DFT (PBEsol) run on Al self-diffusion along the Σ5 (210)[001] symmetric tilt grain boundary in fcc Al (remark: the same calculation in r2SCAN missed its lab check) finished: Al vacancy formation energy = 0.43 eV, Al self-interstitial atom formation energy = 0.22 eV